DFT results

## the reaction Si2Cl6* → SiCl2SiCl3* + Cl* on Si-terminated tetragonal MoSi2(112) precovered with 12.1 F per nm², 1.24 nm² cell
RPBE//rev-vdW-DF2 results
remark: the surface itself rearranges; the layer rearranges into a higher form than its reference, and a lower one may exist; may include a further rebuilding of the surface; the reactant is unbound in this method, so this means little
activation barrier from the adsorbed reactant: 5.86 eV